DFT results

When the (211) surface of Ta3Ga2 (P4/mbm) (ending in Ta over 2 Ga) is calculated with r²SCAN, the work function Φ is 4.58 eV.
When O on As's site in ZnAlAsSe (R3m) is calculated with HSE06, the (+/−) charge transition level above the VBM is 1.63 eV and the (+/−) charge transition level below the CBM is 0.78 eV.
When a PrMoO4Br(100) slab (P-1) (O termination above O and Br) is calculated with r²SCAN, the surface relaxation Δz of the outer O atoms (relative to the slab center, outward positive) is -0.09 Å.
We ran HSE06 on the (0001) surface of K6Na3AlSb4 (P63/mmc) (ending in half a plane of K over Na3AlSb3, from the bulk band edges) and found that its valence band maximum below the vacuum level is 2.81 eV.